Calculated properties

Crystal & Symmetry & System & Method & Remark & Conduction-band effective mass [m_e] & lab value \\
\hline
CsRbZrF6 & #164 & ordered P-3m1 structure with 100% unlike-atom pairs & AM05 & doubtful & 4.57 & - \\
ordered AlP0.5As0.25Sb0.25 & #25 & 3 GPa & GGA-PBE & - & 0.27 & - \\
V3GeTe5Se & #42 & under +4.5% shear between [010] and [001] & GGA-PBE & - & 0.51 & - \\
SrTi2GeO6 & P4/mmm & at 4 GPa & GGA-PBEsol & doubtful & 0.56 & - \\
Nb2O5 & Pmmn & - & rev-vdW-DF2 & - & 0.62 & Nb2O5 (α): electron mass 4 m_e (oxygen-deficient, n-type, Seebeck effect) \\
Rb2PbSnBr6 & #123 & - & GGA-PBE & - & 0.18 & - \\
ordered SrZr0.5Ti0.5O3 & #38 & - & GGA-PBE & doubtful & 0.80 & - \\
Cs4PbCl6 & #167 & (11-20) in-plane biaxial strain of -2.4% & GGA-PBE & - & 1.18 & - \\
Cu2ScAlO4 & #164 & - & rSCAN & - & 0.63 & - \\
ordered WS0.25Se1.75 & #156 & under uniaxial strain of -1% in the [11-20] direction & GFN1-xTB (tight binding) & doubtful & 0.67 & - \\
K5NaSe3 & #189 & cell parameters taken from K5AgSe3 & PBE+D3 & - & 0.26 & - \\
SnGeSiO6 & P2 & - & r2SCAN meta-GGA & - & 0.50 & - \\